{"compound": "Mg2PbMnO6", "space_group": "R3, No. 146", "system": "Sb-on-Mg substitution (site 1 of 2), site fraction 1/8", "method": "r²SCAN", "a [Å]": 5.237, "lattice constant c [Å]": 14.12, "mean dopant–neighbour distance over the 6 closest atoms [Å]": 1.981, "change in average atomic volume [%]": 4.020}